DFT results

When an In atom (bonded to 7 O; 3.76 Å from the defect) at an O vacancy (charge 0; the missing O was bonded to 1 In, 1 Ga and 2 Zn; nearest metals Ga at 1.5 Å, Zn at 1.7 Å, In at 2.3 Å, Zn at 2.6 Å and Zn at 3.3 Å) in amorphous InGaZnO4 is calculated with LAK on r2SCAN geometries (remark: such values missed their lab check, which had only other elements; a learned potential made the glass), the C_Q(¹¹⁵In) is 262 MHz.